Computed values

PdAuGa₂ [P4/mmm] | SevenNet-l3i5 (machine-learned potential) (remark: doubtful: it relaxed to a cell whose proportions differ from the given one's by over 8%) | V/N: 16.4 Å³/atom
Sb₂TeO₆ [Cmce] | r2SCAN (remark: doubtful: it relaxed to a cell whose proportions differ from the given one's by over 8%) | V/N: 13.8 Å³/atom